{"compound": "RbPbI2Br", "space_group": "P4/mmm", "system": "at 3 GPa", "method": "GGA-PBEsol", "min. optical phonon freq. at Γ (imag. as negative) [cm-1]": -31.03}
{"compound": "TiSSe", "system": "free-standing 2D crystal", "method": "r²SCAN", "mean density of states in a window of roughly ±0.2 eV centred on EF [states/eV per atom]": 0.124}